Simulation summary

- monoclinic zirconium(IV) oxide, Ti_Zr–C_O center, charge -1, spin 1/2, on the O site with 4 Zr at a mean 2.21 Å, about C1 symmetry, nucleus: Zr with 6 O at 2.04 to 2.30 Å and 1 C at 2.35 Å, 2.35 Å from the atom with the most spin: HSE06 (remark: not checked against measurements; this charge is never the stable one) quadrupole interaction constant eQV_zz/h for zirconium-91 -22.6 MHz, quadrupole asymmetry parameter 0.52